Simulation summary

Al4NP3(11-20) (R3m, rhombohedral) (5.5 Å film) was studied in BEEF-vdW (remark: doubtful: it includes the strain energy of another functional's geometry), where its specific surface energy equals 0.83 J/m^2.